Calculated properties

Compound  Space group  System  experimental value  Functional  Remark  Result
ordered MgSe0.75Te0.25  P3m1, trigonal  -  -  PBEsol  -  calculated density 3.445 g/cm³; average nearest-neighbor distance 2.595 Å; a 4.304 Å; length of lattice vector c 13.87 Å; average of the 4 shortest interatomic distances from the Mg site 2.628 Å
RuCoGeSi  P4mm, tetragonal  -  -  PET-OMat-S (machine-learned potential)  without LO-TO splitting  highest optical phonon frequency at Γ 305 cm^-1
Pb2SeSO6  Pm, monoclinic  -  -  PBEsol  -  mean atomic volume 15 Å³ per atom
MoTe2 (molybdenum(IV) telluride)  -  free-standing 2D crystal  -  LDA  -  electron affinity χ 3.9 eV
GaTaO4 (gallium orthotantalate)  C2, monoclinic  -  -  MACE-MPA-0 (machine-learned potential)  -  Hill shear modulus 23.80 GPa; isotropic Young's modulus in the Voigt–Reuss–Hill (VRH) scheme 59.97 GPa; relative energy E_rel (reference: P3121 ordering) 11.00 meV atom⁻¹; VRH Poisson's ratio 0.260; longitudinal wave velocity of the polycrystalline aggregate 3.749 km/s; polycrystalline transverse sound velocity 2.135 km/s
ordered AlP0.5Sb0.5  P-4m2, tetragonal  in the Al2AsSb lattice  -  MACE-MPA-0 (machine-learned potential)  without LO-TO splitting  highest optical phonon frequency at Γ 333 cm^-1
SnGe2N4  Imma, orthorhombic  biaxially strained by -1% in the (001) plane  -  PET-OMAD-S (machine-learned potential)  -  E_strain 2.641 meV atom⁻¹; average in-plane stress (σxx + σyy)/2 (tensile > 0) -3.800 GPa
niobium molybdenum chromium nitride (NbMo2CrN4)  P2/m, monoclinic  -  -  PBEsol  -  a 4.870 Å; lattice parameter b 2.829 Å; length of lattice vector c 5.552 Å; calculated density 8.528 g/cm³; average nearest-neighbor distance 2.114 Å; interaxial angle β in the conventional cell 90.01 °
delta-WN  P-6m2  -  a = 2.893, c = 2.826 Å (delta, hexagonal), density 15940 kg/m³ (hexagonal)  PBE  -  a 2.871 Å; length of lattice vector c 2.907 Å; calculated density 15.83 g/cm³; average nearest-neighbor distance 2.205 Å; shortest W–neighbor distance in the first coordination shell 2.205 Å; longest W–X distance (X = first-shell neighbor) 2.205 Å
Si3P4  P63/m, hexagonal  -  -  PBE  -  mean atomic volume 22 Å³ per atom
MnNa4Te2Cl2  I4/mmm, tetragonal  -  -  SevenNet-l3i5 (machine-learned potential)  not the ground state  mean atomic volume 27 Å³ per atom
cubic antiperovskite Ba3NSb  -  -  -  MACE-MPA-0 (machine-learned potential)  -  mean atomic volume 34 Å³ per atom